compound & symmetry & case & theory & volume per atom [A^3/atom] \\
\hline
Zr₂CO & R3̄m, No. 166 & +1% axial strain in the [0001] direction & OFR2 & 12.6 \\